crystal	symmetry	system	functional	result
ZrTa2N	P4/nmm	O substituting for N, 1 in 8	r2SCAN meta-GGA	a 3.321 angstrom; lattice constant c 11.16 angstrom; average nearest-neighbor distance at the 6-coordinate dopant site 2.333 angstrom; ΔV/V (per-atom volumes) -0.117 %
AlBr4	P-1	Cl substituting for Br (site 2 of 4), 2.5% Cl	r²SCAN+D3(BJ)	a 6.750 angstrom; length of lattice vector b 7.116 angstrom; lattice constant c 7.370 angstrom; average distance from the impurity site to its closest neighbour 2.102 angstrom; ΔV/V (per-atom volumes) -0.412 %
trigonal SnInYBr<sub>6</sub>	P312	-	HSE06 hybrid DFT	a 7.525 angstrom; lattice constant c 7.155 angstrom
rhombohedral Al<sub>4</sub>Ag<sub>3</sub>	R3m	Al-site Si (SiAl) (site 4 of 4), substitution level 1/16	r2SCAN meta-GGA	a 2.896 angstrom; lattice constant c 47.31 angstrom; average nearest-neighbor distance at the 12-coordinate dopant site 2.845 angstrom; ΔV/V (per-atom volumes) -0.470 %
6H-SiC	P63mc	Nb substituting for Si (site 2 of 3), 1 in 24	r2SCAN meta-GGA	a 3.094 angstrom; lattice constant c 15.22 angstrom; average nearest-neighbor distance at the 4-coordinate dopant site 2.046 angstrom; ΔV/V (per-atom volumes) 1.780 %
rhombohedral Mo<sub>3</sub>NbHf<sub>2</sub>	R-3m	Hf-site Zr (ZrHf), substitution level 1/8	r2SCAN meta-GGA	a 5.354 angstrom; lattice constant c 13.34 angstrom; average nearest-neighbor distance at the 16-coordinate dopant site 3.198 angstrom; ΔV/V (per-atom volumes) 0.266 %
monoclinic gadolinium pyrogermanate	C2/m	O-site S (SO) (site 3 of 3), substitution level 1/21	DFT (PBEsol)	a 7.141 angstrom; length of lattice vector b 9.399 angstrom; lattice constant c 4.930 angstrom; average distance from the impurity site to its closest neighbour 2.171 angstrom; ΔV/V (per-atom volumes) 1.690 %
hexagonal molybdenum mononitride	P6<sub>3</sub>/mmc	Mo-site Zn (ZnMo) (site 1 of 2), substitution level 1/16	r2SCAN meta-GGA	a 2.847 angstrom; lattice constant c 11.40 angstrom; average nearest-neighbor distance at the 6-coordinate dopant site 2.251 angstrom; ΔV/V (per-atom volumes) 0.111 %
trigonal ZnCu<sub>8</sub>La<sub>3</sub>	P3m1	-	r2SCAN meta-GGA	a 5.260 angstrom; lattice constant c 8.580 angstrom
rhombohedral Pd<sub>4</sub>HfSc<sub>3</sub>	R-3m	-	r2SCAN meta-GGA	a 4.663 angstrom; lattice constant c 23.01 angstrom
NiAs-type SnIr	-	Sn-site Ca (CaSn), Ca doping level: 2.78%	r2SCAN meta-GGA	a 3.991 angstrom; lattice constant c 5.652 angstrom; average nearest-neighbor distance at the 6-coordinate dopant site 2.875 angstrom; ΔV/V (per-atom volumes) 0.423 %
tetragonal AlAg<sub>8</sub>	I4/mmm	-	r2SCAN meta-GGA	a 8.640 angstrom; lattice constant c 4.103 angstrom; ρ 9.651 g/cc; mean nearest-neighbour distance 2.845 angstrom; shortest interatomic distance 2.829 angstrom